Calculated properties

Crystal & Case & Method & Remark & Electron affinity [eV] \\
\hline
ordered In$_{0.25}$Ga$_{0.75}$Se & neutral missing In atom (v$_\text{In}$) in a sheet, 32-site supercell & DFT-r2SCAN & doubtful & 5.98 \\